Calculated properties

Crystal  Space group  System  Functional  Remark  Result
IrCu  P4/mmm  -  DFT (PBEsol)  -  lowest optical-branch frequency at the BZ center (negative for an imaginary mode) 171.5 cm-1
Zn₂NCl  R3m, #160  (0001) biaxial strain, ε = -1%  PBE+D3  -  E_strained − E_unstrained 2.108 meV atom⁻¹; mean in-plane stress σ∥ (positive = tensile) -2.026 GPa
In₃AlP₃Sb  Amm2, #38  -  DFT (PBE)  -  average volume per atom 22 Å3/atom
Zn₄SSe₂Te  Pm, #6  -  HSEsol  -  theoretical energy gap 1.9 eV
MoReP₂Br₂  P-6m2, #187  -  PET-OMat-S (machine-learned potential)  doubtful: it includes the strain energy of another functional's geometry  E_f 0.0 eV/atom
BaNi₂As₂ (barium nickel arsenide)  C2/m, #12  -  DFT (r2SCAN)  -  density of electronic states g(E) within roughly 0.2 eV on either side of the Fermi level 0.653 states/eV per atom
TiW2ZrSi4  Pmm2  -  SevenNet-l3i5 (machine-learned potential)  without LO-TO splitting  top zone-centre optical mode 387 cm-1
WMoSe₄ (tungsten molybdenum selenide)  P-6m2, #187  +1.6% biaxial strain parallel to (0001), zero out-of-plane strain  PBE+D3(BJ)  doubtful  static dielectric constant κ 14